{"compound": "free-standing (101) slab of tetragonal (P42/nmc) HfO₂ with 6 cation layers", "system": "planes indexed in a 3.6 Å × 3.6 Å × 5.2 Å cell, no surface passivation, 2 substitutional Al (Hf site, top cation layer) and 1 vacant O site per 45 Å² cell", "method": "one-shot HSE06 on r2SCAN+rVV10 orbitals and geometries", "remark": "the same calculation in r2SCAN+rVV10 missed its lab check; the doped film is only metastable; the doped film is only metastable with the dopants in the middle", "energy change on moving Al from the slab center to the given site (negative if downhill) [eV per Al]": -0.715}